Computed values

Crystal  Space group  Case  Theory  Result
Sc3InAl2N6  P3m1  P = 8 GPa  GW (G₀W₀@PBE)  calculated minimum direct band gap 2.340 eV
CuBiO2  Immm  (010) biaxial strain, ε = -2.25%  PET-MAD-S 1.6 (machine-learned potential)  volume per atom 15.7 Å3/atom
Fe4Co3Pd  Im-3m  cell parameters taken from Fe4Co3Ni  DFT-PBEsol  net spin moment 2.05 μB/atom
Ni3Al4  R-3m  +2.25% shear strain between [0001] and [1-100]  DFT-PBEsol  average nearest-neighbor distance 2.414 Å; d_min(Ni–first shell) 2.402 Å; d_max from Ni to its first coordination shell 2.739 Å